With derived from HSE06 and from an estimate of the branch point (r2SCAN), we obtain for BaZnAsF (P4/nmm) a shifted charge neutrality level (CNL) above the VBM of 0.139 eV. Calculations on CaZnOS (calcium zinc oxysulfide) (P63mc, No. 186) with derived from HSE06 and from an estimate of the branch point (r2SCAN) yield a shifted charge neutrality level (CNL) above the VBM of 2.281 eV. Calculations on InS (indium monosulfide) (Pnnm, No. 58) with derived from HSE06 and from an estimate of the branch point (r2SCAN) yield a shifted charge neutrality level (CNL) above the VBM of 1.031 eV. With derived from HSE06 and from an estimate of the branch point (r2SCAN+rVV10), we obtain for chalcopyrite GaAlAs2 a shifted charge neutrality level (CNL) above the VBM of 0.696 eV.